DFT results

According to r2SCAN+rVV10, polar orthorhombic (Pca21) HfO2 (εxx = εyy = -1% referred to the polar phase's (001) plane, this phase's own lowest-energy orientation) has a Q_Bader(Hf), mean of 2.73 e and a Q_Bader(O), mean of -1.36 e.

At the r2SCAN+rVV10 level, monoclinic Hf0.5Zr0.5O2 (P21/c) (epitaxial constraint: polar phase (001), biaxial strain +1%, orientation of lowest energy for this phase, 1 SQS, Hf16Zr16O64) shows a Q_Bader(Hf), mean of 2.72 e, a Q_Bader(Zr), mean of 2.68 e and a Q_Bader(O), mean of -1.35 e.

At the r2SCAN+rVV10 level, N:HfO2 (antipolar Pbca, N on 6.25% of anion sites, compensating V_O on 3.12% of O sites) (fully relaxed Hf32O58N4 supercell) shows a Q_Bader(Hf), mean of 2.70 e, a Q_Bader(N), mean of -1.78 e and a Q_Bader(O), mean of -1.37 e.

According to r2SCAN+rVV10, Pca2₁ Hf0.25Zr0.75O2 with an uncompensated oxygen-vacancy concentration of 4.69% of the O sublattice (no applied stress, one SQS realization with cell contents Zr24Hf8O61) has a Q_Bader(Hf), mean of 2.71 e, a Q_Bader(Zr), mean of 2.54 e and a Q_Bader(O), mean of -1.36 e.

According to r2SCAN+rVV10, N-substituted t-phase Hf0.5Zr0.5O2 (space group P42/nmc), 6.25% of anion sites N, 3.12% of O sites vacant for charge compensation (no applied stress, one SQS realization with cell contents Hf16Zr16O58N4) has a Q_Bader(Hf), mean of 2.72 e, a Q_Bader(Zr), mean of 2.66 e, a Q_Bader(O), mean of -1.36 e and a Q_Bader(N), mean of -1.77 e.

According to r2SCAN+rVV10, sub-stoichiometric tetragonal Hf0.5Zr0.5O2 (P42/nmc) with 3.12% uncompensated vacancies on O sites (epitaxial constraint: polar phase (001), biaxial strain 0%, orientation of lowest energy for this phase, 1 SQS, Hf16Zr16O62) has a Q_Bader(Hf), mean of 2.73 e, a Q_Bader(Zr), mean of 2.55 e and a Q_Bader(O), mean of -1.36 e.

At the r2SCAN+rVV10 level, polar orthorhombic (Pca21) HfO2 with N on 1.56% of the anion sites and F on 1.56% of the anion sites (fully relaxed Hf32O62NF supercell) shows a Q_Bader(Hf), mean of 2.73 e, a Q_Bader(O), mean of -1.37 e, a Q_Bader(N), mean of -1.72 e and a Q_Bader(F), mean of -0.82 e.

At the r2SCAN+rVV10 level, N-substituted t-phase Hf0.5Zr0.5O2 (space group P42/nmc), 9.38% of anion sites N, 4.69% of O sites vacant for charge compensation (no applied stress, one SQS realization with cell contents Hf16Zr16O55N6) shows a Q_Bader(Hf), mean of 2.70 e, a Q_Bader(Zr), mean of 2.66 e, a Q_Bader(N), mean of -1.79 e and a Q_Bader(O), mean of -1.36 e.

According to r2SCAN+rVV10, monoclinic (P21/c) HfO2 with uncompensated vacancies on 1.56% of the O sites (clamped to the polar phase's (001) plane at 0% biaxial strain, in its own lowest orientation, Hf32O63 cell) has a Q_Bader(Hf), mean of 2.68 e and a Q_Bader(O), mean of -1.36 e.

At the r2SCAN+rVV10 level, monoclinic (P21/c) HfO2 with N on 3.12% of the anion sites and compensating vacancies on 1.56% of the O sites (clamped to the polar phase's (111) plane at 0% biaxial strain, in its own lowest orientation, Hf32O61N2 cell) (remark: the monoclinic phase is strongly distorted) shows a Q_Bader(Hf), mean of 2.72 e, a Q_Bader(N), mean of -1.76 e and a Q_Bader(O), mean of -1.37 e.

According to r2SCAN+rVV10, oxygen-deficient HfO2 in the antipolar Pbca phase, with 1.56% of oxygen sites empty and no charge compensation (fully relaxed Hf32O63 supercell) has a Q_Bader(Hf), mean of 2.69 e and a Q_Bader(O), mean of -1.37 e.

At the r2SCAN+rVV10 level, Pca2₁ Hf0.75Zr0.25O2 with an uncompensated oxygen-vacancy concentration of 1.56% of the O sublattice (no applied stress, one SQS realization with cell contents Hf24Zr8O63) shows a Q_Bader(Hf), mean of 2.73 e, a Q_Bader(Zr), mean of 2.55 e and a Q_Bader(O), mean of -1.36 e.

At the r2SCAN+rVV10 level, tetragonal (P42/nmc) Hf0.25Zr0.75O2 with uncompensated vacancies on 6.25% of the O sites (stress-free, one quasi-random Zr24Hf8O60 cell) shows a Q_Bader(Hf), mean of 2.73 e, a Q_Bader(Zr), mean of 2.50 e and a Q_Bader(O), mean of -1.36 e.

At the r2SCAN+rVV10 level, polar orthorhombic (Pca21) Hf0.5Zr0.5O2 with uncompensated vacancies on 1.56% of the O sites (stress-free, one quasi-random Hf16Zr16O63 cell) shows a Q_Bader(Hf), mean of 2.73 e, a Q_Bader(Zr), mean of 2.62 e and a Q_Bader(O), mean of -1.36 e.

At the r2SCAN+rVV10 level, tetragonal (P42/nmc) Hf0.75Zr0.25O2 with uncompensated vacancies on 4.69% of the O sites (stress-free, one quasi-random Hf24Zr8O61 cell) shows a Q_Bader(Hf), mean of 2.71 e, a Q_Bader(Zr), mean of 2.33 e and a Q_Bader(O), mean of -1.37 e.

According to r2SCAN+rVV10, tetragonal (P42/nmc) Hf0.25Zr0.75O2 with uncompensated vacancies on 3.12% of the O sites (stress-free, one quasi-random Zr24Hf8O62 cell) has a Q_Bader(Hf), mean of 2.73 e, a Q_Bader(Zr), mean of 2.60 e and a Q_Bader(O), mean of -1.36 e.